HSE06 + a hydrogenic model with r²SCAN's band mass gives the point defect Cu_i in 1T-HfS2 in P-3m1 (remark: a lower state may be missing; less sure for a partly filled d or f shell; this method missed its lab check) a (+1/0) thermodynamic transition level above the valence band edge of 1.81 eV and a (+1/0) thermodynamic transition level below the conduction band edge of 0.02 eV.
r2SCAN meta-GGA gives O on F's site in CaF2 in Fm-3m (in its lowest form at each charge) (remark: not checked against measurements) a (0/−1) thermodynamic transition level above the valence band edge of 3.08 eV, a pressure coefficient of ε(0/-1) − EV of 21 meV/GPa and a pressure dependence of the (0/-1) level depth below EC, d(EC − ET)/dP of 46 meV/GPa.
dielectric-dependent range-separated hybrid r²SCAN predicts that Se_ads on free-standing monolayer puckered SnSe (remark: such values missed their lab check) has a (+2/0) thermodynamic transition level above the valence band edge of 0.13 eV, a (+2/0) thermodynamic transition level below the conduction band edge of 2.06 eV, a charge-state transition energy E(+2/0) on the absolute vacuum scale of -4.96 eV, a (0/−2) thermodynamic transition level above the valence band edge of 1.38 eV, a (0/−2) thermodynamic transition level below the conduction band edge of 0.81 eV and a charge-state transition energy E(0/-2) on the absolute vacuum scale of -3.70 eV.
HSE06 hybrid DFT predicts that Ga on N's site in wurtzite GaN in P63mc (in its lowest form at each charge) (remark: not checked against measurements) has a (+1/0) thermodynamic transition level above the valence band edge of 2.15 eV, a pressure coefficient of ε(+1/0) − EV of 3 meV/GPa and a pressure dependence of the (+1/0) level depth below EC, d(EC − ET)/dP of 35 meV/GPa.
G0W0@r²SCAN + r²SCAN relaxation energies gives Ru on Ge's site in alpha-quartz GeO2 in P3121 (remark: less sure for a partly filled d or f shell; the host's gap may be too narrow; not converged with the cell's size; not checked against measurements) a (+1/0) thermodynamic transition level above the valence band edge of 3.69 eV.
r²SCAN with HSE06 band edges gives the point defect N_Ge in tetragonal ordered Ge0.25Si0.75 in P-4m2 (an ordered alloy) (remark: this method missed its lab check) a (+1/0) thermodynamic transition level above the valence band edge of 0.24 eV and a (+1/0) thermodynamic transition level below the conduction band edge of 0.69 eV.
r²SCAN with HSE06 band edges + a polaron self-interaction correction gives the point defect Cu_Si in zinc-blende Ge0.5Si0.5 (remark: may be too deep; less sure for a partly filled d or f shell; this method missed its lab check) a (0/−1) thermodynamic transition level above the valence band edge of 0.37 eV and a (0/−1) thermodynamic transition level below the conduction band edge of 0.72 eV.
r2SCAN meta-GGA gives the point defect Ni_Al in AlN (in its lowest form at each charge) (remark: not checked against measurements) a (−1/−2) thermodynamic transition level above the valence band edge of 4.18 eV, a pressure coefficient of ε(-1/-2) − EV of 13 meV/GPa and a pressure dependence of the (-1/-2) level depth below EC, d(EC − ET)/dP of 29 meV/GPa.